DFT results

| crystal | symmetry | system | theory | remark | result |
|---|---|---|---|---|---|
| GeSbSe3 | #148 | on the lattice of SiSbSe3 | rVV10 | - | lowest optical phonon at the zone centre (negative if imaginary) 31.45 cm⁻¹ |
| CdI2-type SiS2 | - | - | r2SCAN+D3(BJ) | - | lowest optical phonon at the zone centre (negative if imaginary) 241.5 cm⁻¹ |
| 1T-PdSe2 | P-3m1 | at 10 GPa | PBEsol | - | lowest optical phonon at the zone centre (negative if imaginary) 116.0 cm⁻¹ |
| ordered Sr0.5Ca0.5O | #141 | - | PBEsol | - | lowest optical phonon at the zone centre (negative if imaginary) 141.2 cm⁻¹; mean electronic relative permittivity 3.877; mean lattice thermal conductivity at 300 K 6.363 W/(m K); lattice thermal conductivity across the c axis at 300 K 6.333 W/(m K); lattice thermal conductivity along the c axis at 300 K 6.421 W/(m K); mean lattice thermal conductivity at 300 K with a single isotope of each element 6.378 W/(m K) |
| Ag2HgGeSe4 | I-4 | - | MACE-MPA-0 (machine-learned potential) | - | lowest optical phonon at the zone centre (negative if imaginary) 16.71 cm⁻¹ |
| Mg4CdTe5 | I-4m2 | - | PET-OMAD-S (machine-learned potential) | - | lowest optical phonon at the zone centre (negative if imaginary) 28.88 cm⁻¹ |
| MoRu2 | Cmcm | - | PBEsol | - | lowest optical phonon at the zone centre (negative if imaginary) 110.5 cm⁻¹ |
| β-V2O5 | - | +1.2% uniaxial strain along [100] | rVV10 | - | lowest optical phonon at the zone centre (negative if imaginary) 84.05 cm⁻¹ |
| Al2TeSe4 | #87 | -3% uniaxial strain along [110] | SOGGA | - | lowest optical phonon at the zone centre (negative if imaginary) 93.18 cm⁻¹; mean electronic relative permittivity 10.70; long-wavelength refractive index (mean over directions) 3.271 |
| SbBr3 | #2 | at 2 GPa | r2SCAN+D3(BJ) | - | lowest optical phonon at the zone centre (negative if imaginary) 45.29 cm⁻¹ |
| MgV2O6 | #12 | +1.6% biaxial strain in the (001) plane, other dimensions held | r2SCAN | doubtful: this method may have relaxed the cell to another structure than the given one | lowest optical phonon at the zone centre (negative if imaginary) 89.10 cm⁻¹; mean electronic relative permittivity 3.813 |
| Cu2CdHfSe2Te2 | #42 | - | HSE06 | - | lowest optical phonon at the zone centre (negative if imaginary) 41.61 cm⁻¹ |